DFT results

formula; space group; theory; formation energy in the random phase approximation [eV atom⁻¹]; RPA atomization energy per atom [eV atom⁻¹]
monoclinic Hf6N5; C2/m; the RPA on formation and cohesion (on r²SCAN's orbitals); -1.62; 7.25
orthorhombic Ba2CuSi; Amm2; the RPA on formation and cohesion (on r²SCAN's orbitals); -0.26; 3.09